Simulation summary

r²SCAN+rVV10 gives CsCdP (Cmce, orthorhombic) a net magnetization of 0.00 μB per atom.
r2SCAN meta-GGA predicts that Lu2In2Te3Se (R3m) has a net magnetization of 0.00 μB per atom.
r2SCAN meta-GGA predicts that ScSnSbO$_{6}$ (Cmmm, orthorhombic) has a net magnetization of 0.00 μB per atom.
r2SCAN meta-GGA gives Zn$_{2}$PdO$_{3}$ (P-4m2, tetragonal) a net magnetization of 0.00 μB per atom.
rev-vdW-DF2 gives BaMgCdSb$_{2}$ (Pnma, orthorhombic) a net magnetization of 0.00 μB per atom.
r2SCAN meta-GGA predicts that TiVOs$_{6}$B$_{16}$ (Amm2, orthorhombic) has a net magnetization of 0.00 μB per atom.
r²SCAN+U+rVV10 gives Cu$_{2}$SiO$_{3}$ (Pmmn, orthorhombic) a net magnetization of 0.00 μB per atom.
r²SCAN+U gives Pt2TiO6 (P21212) a net magnetization of 0.00 μB per atom.
r²SCAN+rVV10 gives As$_{2}$O$_{2}$Se (P1, triclinic) a net magnetization of 0.00 μB per atom.
r²SCAN+U predicts that Y$_{2}$Cu$_{3}$O$_{6}$ (C2/m, monoclinic) has a net magnetization of 0.00 μB per atom.
r²SCAN+U+rVV10 predicts that CuBeF$_{4}$ (P2$_{1}$/c, monoclinic) (remark: the magnetic order is undecided) has a net magnetization of 0.00 μB per atom.
r²SCAN+U predicts that WMoO$_{6}$ (P4/nmm, tetragonal) has a net magnetization of 0.00 μB per atom.
HSE06 hybrid DFT gives Zn$_{3}$N$_{2}$ (zinc nitride) (C2/m, monoclinic) a net magnetization of 0.00 μB per atom.
r²SCAN+rVV10 predicts that W$_{3}$MoTe$_{8}$ (P6$_{3}$/mmc, hexagonal) has a net magnetization of 0.00 μB per atom.
r2SCAN meta-GGA predicts that Ti2MoC2 (C2/m) has a net magnetization of 0.00 μB per atom.
r2SCAN meta-GGA gives CsNa$_{2}$Be$_{6}$(BO$_{3}$)$_{5}$ (C2, monoclinic) a net magnetization of 0.00 μB per atom.
r²SCAN+U predicts that mariinskite (beryllium chromite) has a net magnetization of 0.00 μB per atom.
r²SCAN+U gives Mg$_{2}$FeGaAl$_{2}$O$_{8}$ (Imm2, orthorhombic) a net magnetization of 0.00 μB per atom.
HSEsol gives Hg$_{2}$WO$_{4}$ (mercurous tungstate) (C2/c, monoclinic) a net magnetization of 0.00 μB per atom.
r²SCAN+rVV10 predicts that YBiO$_{4}$ (C2/c, monoclinic) has a net magnetization of 0.00 μB per atom.
HSE06 hybrid DFT gives corundum-type Mg$_{4}$Ta$_{2}$O$_{9}$ (P-3c1, trigonal) a net magnetization of 0.00 μB per atom.
r²SCAN+rVV10 gives Pt$_{2}$ThSe$_{4}$ (I4$_{1}$/a, tetragonal) a net magnetization of 0.00 μB per atom.
r²SCAN+rVV10 predicts that BaV2O6 (C2/m) has a net magnetization of 0.00 μB per atom.
r2SCAN meta-GGA predicts that Ti$_{3}$Ir$_{2}$ZnO (Fd-3m, cubic) has a net magnetization of 0.00 μB per atom.
HSE06 hybrid DFT predicts that Mg$_{6}$SeS$_{5}$ (P-4m2, tetragonal) has a net magnetization of 0.00 μB per atom.
vdW-DF3-opt2 gives MgInAlS$_{4}$ (Imma, orthorhombic) a net magnetization of 0.00 μB per atom.
r²SCAN+rVV10 predicts that LuS$_{2}$ (P4/nmm, tetragonal) has a net magnetization of 0.00 μB per atom.
r²SCAN+rVV10 gives NF$_{3}$·HF (Cm, monoclinic) a net magnetization of 0.00 μB per atom.
r2SCAN meta-GGA gives Ga$_{2}$IrNb$_{3}$O$_{12}$ (P2$_{1}$/c, monoclinic) a net magnetization of 0.00 μB per atom.
r²SCAN+rVV10 gives PbBi$_{3}$ (Im-3m, cubic) a net magnetization of 0.00 μB per atom.
r2SCAN meta-GGA predicts that rock salt radium oxide has a net magnetization of 0.00 μB per atom.
HSE06 hybrid DFT gives RbSn$_{3}$Sb$_{3}$ (Cmc2$_{1}$, orthorhombic) a net magnetization of 0.00 μB per atom.